Simulation summary

Task: estimate the GLLB-SC result for tetragonal Cd2HgMgSe4 (I-42m).
Answer: hole mass (harmonic mean over directions) 0.300 m_e

Task: estimate the LDA result for cubic In3S4Ta (I-43m) (remark: without LO-TO splitting).
Answer: highest zone-center phonon frequency 425 cm-1

Q: What does HISS give for rhombohedral BiMg2O6Sb (R-3) (remark: without LO-TO splitting)?
A: The highest zone-center phonon frequency is 751 cm-1.

Task: estimate the PBEsol result for SnPtO4 (I41md).
Answer: formation energy -1.1 eV/atom

Q: What does PET-OMat-S (machine-learned potential) give for TiTaHfAl5 (P4/mmm)?
A: The elastic constant C44 is 84.14 GPa, the Poisson's ratio (Hill average) is 0.266, the longitudinal speed of sound in a polycrystal is 5.461 km/s, the transverse speed of sound in a polycrystal is 3.084 km/s and the elastic Debye temperature is 397.9 K.

In the lab, unstrained CrSi2 (P6222) shows a smallest direct gap of 0.67 eV (optical absorption).
Task: estimate the HSE06 result for C40 CrSi2 (P6222) (-1.2% uniaxial strain along [0001]).
Answer: theoretical smallest direct gap 1.441 eV

Task: estimate the PBEsol result for tetragonal MoPdTi4 (P4/mmm).
Answer: density of states within about 0.2 eV of the Fermi level 1.235 states/eV per atom, Drude plasma energy (mean over directions) 4.132 eV, Drude plasma energy (in the basal plane) 4.649 eV, Drude plasma energy (along c) 2.827 eV, resistivity times mean free path, ρλ (mean over directions) 9.175 10⁻¹⁶ Ω m² and resistivity times mean free path, ρλ (in the basal plane) 7.261 10⁻¹⁶ Ω m²

Q: What does r2SCAN+rVV10 give for orthorhombic vanadium disilicide (Cmcm) (same cell size and shape as TiSi2)?
A: The density of states within about 0.2 eV of the Fermi level is 0.487 states/eV per atom.

Q: What does r2SCAN give for cubic AlO6Pb2Ta (Fm-3m) (under 4.5 GPa pressure)?
A: The theoretical smallest direct gap is 3.210 eV.

Task: estimate the HSEsol result for tetragonal AgCCa2Ir (P4/mmm).
Answer: density of states within about 0.2 eV of the Fermi level 0.332 states/eV per atom

Task: estimate the PBEsol result for trigonal Al3CoIr2 (P-3m1).
Answer: elastic constant C33 412.2 GPa, elastic constant C44 92.88 GPa, Drude plasma energy (mean over directions) 4.289 eV, Drude plasma energy (in the basal plane) 4.305 eV, Drude plasma energy (along c) 4.258 eV and resistivity times mean free path, ρλ (mean over directions) 19.33 10⁻¹⁶ Ω m²

Task: estimate the r2SCAN result for cubic CoNiSiZn (F-43m).
Answer: density of states within about 0.2 eV of the Fermi level 0.239 states/eV per atom, mean Fermi velocity 8.165 10⁵ m/s, spin polarisation near the Fermi level 24.70 % and largest spin moment on one atom 1.147 μB